Q: What does PBEsol give for Fe substituting for V in KNaVF6 (F-43m) (1 in 4)?
A: The length of lattice vector a is 8.255 Å, the mean distance between the dopant and its 6 nearest neighbours is 1.942 Å and the ΔV_atom/V_atom is 1.603 %.

Task: estimate the PBE result for the (110) surface of Ru (Fm-3m) (5.3 Å film).
Answer: D(E) averaged from about 0.2 eV below to about 0.2 eV above EF 1.367 states/eV per atom

Task: estimate the PBEsol result for S substituting for F (next to 3 Sn and 1 Sr) in SrSnF4 (R-3m) (1 in 16).
Answer: length of lattice vector a 4.188 Å, c lattice constant 19.84 Å, mean distance between the dopant and its 4 nearest neighbours 2.681 Å and ΔV_atom/V_atom 4.392 %

Task: estimate the PBE+D3(BJ) result for a two-dimensional structure of BiSbSe₂Te (R3m) (2 layers) (remark: doubtful).
Answer: ionization potential (IP) 4.66 eV

Task: estimate the r2SCAN result for the (112̄0) facet of Al₂GaSb₃ (P3m1) (4.3 Å film).
Answer: mean nearest-neighbour distance 2.613 Å, separation of the film's two opposite outermost atomic planes 2.746 Å and closest atom–atom distance 2.604 Å

Task: estimate the revPBE result for the (010) surface of Na3PN2O6 (Imm2) (5.2 Å film).
Answer: computed minimum direct energy gap 2.576 eV

Q: What does PBEsol give for In₄CdZnO₈ (F4̄3m)?
A: The E_form is -1.57 eV atom⁻¹.

When CdTe (F-43m) is measured, the longitudinal speed of sound is 3.4 km/s (zincblende, 300 K), the transverse speed of sound is 1.7 km/s (zincblende, 300 K) and the Debye temperature is 162 K (cubic, 300 K).
Task: estimate the PET-OMAD-S (machine-learned potential) result for cadmium telluride.
Answer: longitudinal wave velocity of the polycrystalline aggregate 3.183 km/s, transverse sound velocity vt of the polycrystalline aggregate 1.528 km/s and θD from the mean sound velocity 157.5 K